Q: What does TASK give for interstitial O near the interface of amorphous Al2O3 on amorphous InGaZnO4 (1.5 Å into the amorphous InGaZnO4 from interface 1, bonded to 1 O at charge +2, bonded to 1 Al + 1 Ga at charge -2) (remark: one site in one model; shallow levels aren't counted; includes a wider rearrangement of the stack; the defect moves or rebonds away from this site; its depth differs with its charge)?
A: The lowest-formation-energy charge state with the Fermi level at the valence band edge of amorphous InGaZnO4 is 2 e and the q(E_F = E_CBM), a-InGaZnO4 is -2 e.

Q: What does TASK give for V_O + N near the interface of a-SiO2 on a-InGaZnO4 (a-InGaZnO4 side of interface 1, d = 0.8 Å) (remark: one site in one model; shallow levels aren't counted; the passivant doesn't stay bonded at the defect; includes a wider rearrangement of the stack; its depth differs with its charge)?
A: The lowest-formation-energy charge state with the Fermi level at the valence band edge of amorphous InGaZnO4 is 4 e and the q(E_F = E_CBM), a-InGaZnO4 is -1 e.